First-principles data

PtAl₂ (platinum dialuminide) in No. 225, interstitial chlorine (Clᵢ), HCl/H₂ atmosphere at 1 bar per gas, in the absence of compound formation / PBEsol on rescaled r²SCAN geometries (remark: not checked against measurements; a lower, broken-up form of the interstitial isn't counted) / base-10 logarithm of the solid solubility of chlorine at 100 °C in atoms per matrix atom -43.9 / base-10 logarithm of the solid solubility of chlorine at 400 °C in atoms per matrix atom -25.7 / base-10 logarithm of the solid solubility of chlorine at 800 °C in atoms per matrix atom -17.1
CuAl₂ (copper dialuminide) in No. 140, interstitial chlorine (Clᵢ), HCl/H₂ atmosphere at 1 bar per gas, in the absence of compound formation / PBEsol on rescaled r²SCAN geometries (remark: not checked against measurements) / base-10 logarithm of the solid solubility of chlorine at 100 °C in atoms per matrix atom -33.9 / base-10 logarithm of the solid solubility of chlorine at 400 °C in atoms per matrix atom -21.2 / base-10 logarithm of the solid solubility of chlorine at 800 °C in atoms per matrix atom -15.2
AuAl₂ (gold dialuminide) in No. 225, interstitial chlorine (Clᵢ), at 1 bar Cl₂, assuming no compound formation / PBEsol on rescaled r²SCAN geometries (remark: not checked against measurements) / base-10 logarithm of the solid solubility of chlorine at 100 °C in atoms per matrix atom -33.3 / base-10 logarithm of the solid solubility of chlorine at 400 °C in atoms per matrix atom -19.9 / base-10 logarithm of the solid solubility of chlorine at 800 °C in atoms per matrix atom -13.6
RuAl (ruthenium monoaluminide) in No. 221, interstitial chlorine (Clᵢ), at 1 bar Cl₂, assuming no compound formation / RPBE on rescaled r²SCAN geometries (remark: not checked against measurements) / base-10 logarithm of the solid solubility of chlorine at 100 °C in atoms per matrix atom -72.2 / base-10 logarithm of the solid solubility of chlorine at 400 °C in atoms per matrix atom -42.2 / base-10 logarithm of the solid solubility of chlorine at 800 °C in atoms per matrix atom -28.2
TiSi₂ (titanium disilicide) in No. 70, interstitial chlorine (Clᵢ), Cl pushes one Si aside and takes its lattice position, HCl/H₂ atmosphere at 1 bar of each gas, barring compound formation / r²SCAN+rVV10 on rescaled r²SCAN geometries (remark: not checked against measurements) / base-10 logarithm of the solid solubility of chlorine at 100 °C in atoms per matrix atom -62.3 / base-10 logarithm of the solid solubility of chlorine at 400 °C in atoms per matrix atom -36.8 / base-10 logarithm of the solid solubility of chlorine at 800 °C in atoms per matrix atom -24.9
Cu (copper) in No. 225, vacancy-trapped chlorine, exposed to Cl₂ gas at 1 bar, equilibrium vacancy population, compound formation suppressed / PBEsol on rescaled r²SCAN geometries (remark: not checked against measurements) / base-10 logarithm of the solid solubility of chlorine at 100 °C in atoms per matrix atom -25.7 / base-10 logarithm of the solid solubility of chlorine at 400 °C in atoms per matrix atom -15.7 / base-10 logarithm of the solid solubility of chlorine at 800 °C in atoms per matrix atom -11.0
Ta in Im-3m, interstitial Cl, under 1 bar of Cl2, if no compound forms / r2SCAN (remark: not checked against measurements) / base-10 logarithm of the solid solubility of chlorine at 100 °C in atoms per matrix atom -24.7 / base-10 logarithm of the solid solubility of chlorine at 400 °C in atoms per matrix atom -15.7 / base-10 logarithm of the solid solubility of chlorine at 800 °C in atoms per matrix atom -11.5
Rh (elemental rhodium) in No. 225, interstitial chlorine (Clᵢ), at 1 bar Cl₂, assuming no compound formation / r2SCAN (remark: not checked against measurements; the small cell strains the interstitial, raising its energy) / base-10 logarithm of the solid solubility of chlorine at 100 °C in atoms per matrix atom -76.9 / base-10 logarithm of the solid solubility of chlorine at 400 °C in atoms per matrix atom -44.9 / base-10 logarithm of the solid solubility of chlorine at 800 °C in atoms per matrix atom -30.0
W in Im-3m, Cl trapped at a vacancy, vacancies in equilibrium, under 1 bar of Cl2, if no compound forms / r²SCAN+rVV10 on rescaled r²SCAN geometries (remark: not checked against measurements) / base-10 logarithm of the solid solubility of chlorine at 100 °C in atoms per matrix atom -62.8 / base-10 logarithm of the solid solubility of chlorine at 400 °C in atoms per matrix atom -36.4 / base-10 logarithm of the solid solubility of chlorine at 800 °C in atoms per matrix atom -24.1
Pd (palladium) in No. 225, interstitial chlorine (Clᵢ), HCl/H₂ atmosphere at 1 bar per gas, in the absence of compound formation / RPBE on rescaled r²SCAN geometries (remark: not checked against measurements; run without spin, though r2SCAN would give the crystal moments) / base-10 logarithm of the solid solubility of chlorine at 100 °C in atoms per matrix atom -63.3 / base-10 logarithm of the solid solubility of chlorine at 400 °C in atoms per matrix atom -37.4 / base-10 logarithm of the solid solubility of chlorine at 800 °C in atoms per matrix atom -25.4
Ir (iridium) in No. 225, vacancy-trapped chlorine, exposed to HCl and H₂ at 1 bar each, equilibrium vacancy population, compound formation suppressed / RPBE on rescaled r²SCAN geometries (remark: not checked against measurements) / base-10 logarithm of the solid solubility of chlorine at 100 °C in atoms per matrix atom -76.9 / base-10 logarithm of the solid solubility of chlorine at 400 °C in atoms per matrix atom -44.4 / base-10 logarithm of the solid solubility of chlorine at 800 °C in atoms per matrix atom -29.2
NiSi (nickel monosilicide) in No. 62, interstitial chlorine (Clᵢ), Cl pushes one Si aside and takes its lattice position, HCl/H₂ atmosphere at 1 bar of each gas, barring compound formation / RPBE on rescaled r²SCAN geometries (remark: not checked against measurements; the small cell strains the interstitial, raising its energy) / base-10 logarithm of the solid solubility of chlorine at 100 °C in atoms per matrix atom -79.2 / base-10 logarithm of the solid solubility of chlorine at 400 °C in atoms per matrix atom -46.1 / base-10 logarithm of the solid solubility of chlorine at 800 °C in atoms per matrix atom -30.6
OsAl in Pm-3m, interstitial Cl, under 1 bar each of HCl and H2, if no compound forms / RPBE on rescaled r²SCAN geometries (remark: not checked against measurements) / base-10 logarithm of the solid solubility of chlorine at 100 °C in atoms per matrix atom -101.3 / base-10 logarithm of the solid solubility of chlorine at 400 °C in atoms per matrix atom -58.5 / base-10 logarithm of the solid solubility of chlorine at 800 °C in atoms per matrix atom -38.6
Pt (platinum) in No. 225, vacancy-trapped chlorine, exposed to Cl₂ gas at 1 bar, equilibrium vacancy population, compound formation suppressed / r²SCAN+rVV10 on rescaled r²SCAN geometries (remark: not checked against measurements; run without spin, though r2SCAN would give the crystal moments) / base-10 logarithm of the solid solubility of chlorine at 100 °C in atoms per matrix atom -37.6 / base-10 logarithm of the solid solubility of chlorine at 400 °C in atoms per matrix atom -22.3 / base-10 logarithm of the solid solubility of chlorine at 800 °C in atoms per matrix atom -15.2
TiAl₃ (titanium trialuminide) in No. 139, interstitial chlorine (Clᵢ), at 1 bar Cl₂, assuming no compound formation / PBEsol on rescaled r²SCAN geometries (remark: not checked against measurements) / base-10 logarithm of the solid solubility of chlorine at 100 °C in atoms per matrix atom -48.8 / base-10 logarithm of the solid solubility of chlorine at 400 °C in atoms per matrix atom -29.2 / base-10 logarithm of the solid solubility of chlorine at 800 °C in atoms per matrix atom -20.1
Ni₃Al (trinickel aluminide) in No. 221, interstitial chlorine (Clᵢ), HCl/H₂ atmosphere at 1 bar per gas, in the absence of compound formation / RPBE on rescaled r²SCAN geometries (remark: not checked against measurements; run without spin, though r2SCAN would give the crystal moments; the small cell strains the interstitial, raising its energy) / base-10 logarithm of the solid solubility of chlorine at 100 °C in atoms per matrix atom -73.5 / base-10 logarithm of the solid solubility of chlorine at 400 °C in atoms per matrix atom -42.9 / base-10 logarithm of the solid solubility of chlorine at 800 °C in atoms per matrix atom -28.7